Simulation summary

Within r2SCAN meta-GGA, Ti5Mo6Cu (space group #71) is found to have a mean atomic volume of 15.3 Å3/atom.